{"compound": "YZrRu2", "space_group": "P4/mmm", "system": "dilute Tl dopant", "method": "DFT (r2SCAN)", "enthalpy of solution of Tl [eV]": 0.53, "E_sol(Tl) at the solubility limit [eV]": 1.35, "lattice volume change per dissolved thallium atom [Å³]": 12.1}